[DFT-r2SCAN] CsCl-type HoHg(1 1 1), outermost layer a half-occupied layer of Hg, subsurface Ho: scalar surface stress ½ Tr f (positive if tensile) = 1.4 N/m
[r2SCAN+rVV10] CdSc2Se4 in Fd-3m, (110) surface, ending in half a plane of Sc over Se, from the bulk band edges: electron affinity (EA) = 4.37 eV
[r2SCAN+rVV10] MgBi2 in Cmcm, no. 63: theoretical E_g = 0.00 eV
[DFT-HSE06] SrZr(BO3)2 in R-3, (01-12) surface, ending in O over B, O, O and SrZr, from the bulk band edges: electron affinity (EA) = 2.04 eV
[r2SCAN with HSE06 band edges] scheelite-type yttrium orthovanadate, F_O defect, in the growth that favours it most: defect formation energy E^f for a mid-gap Fermi level = -0.10 eV
[DFT-r2SCAN] lithium azide(3 1 -1) in C2/m, no. 12, outermost layer N, subsurface LiN: perpendicular relaxation of the outermost nitrogen atoms away from the slab's central plane = 0.02 Å
[DFT-HSE06] GaAlS3(0 1 0) in Cc, no. 9, outermost layer GaAlS3, subsurface GaAlS3, from the bulk band edges: ionization potential = 6.85 eV
[DFT-r2SCAN] La3AlVS7(11-20) in P63, no. 173, outermost layer La, subsurface LaS2: perpendicular relaxation of the outermost lanthanum atoms away from the slab's central plane = -0.36 Å
[r2SCAN on a learned potential's paths] CrB-type manganese monoboride, B_i migration, path: the easiest that leads in all three directions: E_m (3D) = 2.04 eV
[DFT-HSE06] clinopyroxene MgGeO3 in C2/c, N on O's site, site 8f at 0.14 0.43 0.6: transition level ε(+/0) measured from the VBM = 1.18 eV, transition level ε(+/0) measured down from the CBM = 3.41 eV, transition level ε(0/-) measured from the VBM = 2.15 eV, transition level ε(0/-) measured down from the CBM = 2.44 eV
[r2SCAN+rVV10 with HSE06 band edges] C15H10CdO6 in P2/c, no. 13, V_O defect, site 2e at 0 0.51 0.25 (remark: further charges may be stable): transition level ε(2+/0) measured from the VBM = 1.31 eV, transition level ε(2+/0) measured down from the CBM = 2.00 eV
[DFT-r2SCAN] Zr5AgSb3(0001) in P63/mcm, no. 193, outermost layer a half-occupied layer of Zr2Ag, subsurface Zr3Sb3: specific surface energy = 1.41 J m⁻²
[DFT-r2SCAN] pyrochlore iridate Y2Ir2O7(1 1 0), outermost layer 2 O, subsurface YIr: E_vac − E_F = 4.23 eV
[r2SCAN with HSE06 band edges] La4Zr3O12 in P1, no. 1, Nd_La defect, site 1a at 0.56 0.09 0.26, in the growth that favours it most (remark: further charges may be stable): ΔE_f(q = 0) with the Fermi energy at the VBM = -0.05 eV
[DFT-r2SCAN] Y3ScO6(1 1 0) in Cmc21, no. 36, outermost layer O, subsurface YO: specific surface energy = 1.06 J m⁻²
[r2SCAN+rVV10] HgBeTe2 in I-42d, (101) surface, ending in half a plane of Te over Hg: specific surface energy = 0.56 J m⁻²
[DFT-HSE06] BaNbSbO6 in P-31c, Cr on Nb's site: transition level ε(+/0) measured from the VBM = 0.78 eV, transition level ε(+/0) measured down from the CBM = 3.43 eV, transition level ε(0/-) measured from the VBM = 1.92 eV, transition level ε(0/-) measured down from the CBM = 2.29 eV, transition level ε(-/2-) measured from the VBM = 3.31 eV, transition level ε(-/2-) measured down from the CBM = 0.90 eV
[DFT-r2SCAN] Bi2MgS4 in C2/m, (100) surface, ending in Bi over S: offset of the empty surface band minimum below the bulk CBM = 1.20 eV, scalar surface stress ½ Tr f (positive if tensile) = 0.2 N/m
[DFT-HSE06] diamond (carbon), Ge_C-P_C complex (remark: shallow levels aren't counted): maximum stable defect charge q = 1 e, lowest charge at which the defect is stable = 0 e
[DFT-HSE06] Dy2Cu(SO4)2(TeO3)2 in P-1, (001) surface, ending in Dy over O, from the bulk band edges (remark: 4f levels left out): electron affinity (EA) = 3.83 eV
[r2SCAN+U] Ca4NiO6 in R-3c, (10-11) surface, ending in half a plane of Ni over O: theoretical E_g(surface) = 0.00 eV
[DFT-HSE06] TlAlI4(0 1 0) in P21/c, no. 14, outermost layer I (out of AlI2), subsurface I, AlI (out of AlI2) and I, from the bulk band edges: ionization potential = 6.95 eV
[r2SCAN+rVV10 with HSE06 band edges] molybdenite (molybdenum disulfide) in P63/mmc, no. 194, Mo_i defect (remark: further charges may be stable): E_ZPL (electron capture, initial charge +2) = 0.82 eV, E_rel (e⁻ capture at q = +2) = 0.04 eV, photoluminescence peak energy for radiative recombination of a conduction-band electron with the defect in charge state +2 = 0.78 eV, luminescence band width at room temperature for capture of an electron by the defect with charge +2 = 0.11 eV
[DFT-r2SCAN] Ti2FeRhSb2(01-12) in R3m, no. 160, outermost layer 2 Sb, subsurface FeRh: E_vac − E_F = 4.85 eV